DFT results

Task: estimate the r²SCAN+rVV10 result for an unsupported 6-cation-layer ZrO₂ (1̄11) slab cleaved from the monoclinic P21/c phase (with 2 H2O taken up on each face, doped with 1 Ge for Zr per 44 Å² cell, dopants in the middle layers) (remark: not checked against measurements).
Answer: mean effective coordination number of Ge 5.6, mean bond length of Ge 1.924 Å, mean Bader charge of Ge 2.50 e and mean change in the bond vectors far from the dopants 0.05 Å